First-principles data

Within r²SCAN, GaB5Sb6 [Cm] is found to have a volume of 19.6 Å³ per atom. InW [Pm-3m] was studied in r²SCAN, where its density of states within about 0.4 eV of the Fermi level equals 0.892 states/eV per atom and its energy of mixing from W and In in the Im-3m structure equals 965.2 meV/atom. The (11-20) surface of HgCd2S2Se [P3m1] (4.2-Å-thick slab) was studied in HSEsol, where its electron affinity equals 3.69 eV. Within PBE+D3(BJ), Ag3Sb [Pmm2] is found to have a density of states within about 0.4 eV of the Fermi level of 0.305 states/eV per atom.